| Compound | Symmetry | Functional | Formation enthalpy [eV/atom] | expt. |
|---|---|---|---|---|
| Li7GdAg2 | C2/m | r²SCAN | -0.06 | - |
| alpha-SnO | - | rev-vdW-DF2 | -1.41 | formation enthalpy -1.48 eV/atom (tetragonal) |